- bare Co(0001), surface Co atom (bonded to 9 Co, and to Co of the adsorbate; level with the adsorbate-free surface's top heavy atom; one of 3 alike) beside the adsorbed product of the step Co(C5H5)(CO)* → Co(C5H5)* + CO* (earlier: CoCp(CO)2 dissociates at its bond to CO), coverage 1.19 per nm²: RPBE ΔSCF on r2SCAN+rVV10 geometries (remark: its lab check passed, but had no case like this; the product may have lower forms; about the mean of a spin-split line) ΔE_B(Co 2p3/2) relative to the substrate line 0.01 eV